Simulation summary

r²SCAN+rVV10 run on Ta(NtBu)(NEt2)3 adsorbed on Si(110), with one H on each top Si atom, coverage 0.60 per nm², intact finished: nearest nonbonded approach of adsorbate H to surface Si = 2.87 Å, largest adsorption-induced change in Ta-N bond length = 0.013 Å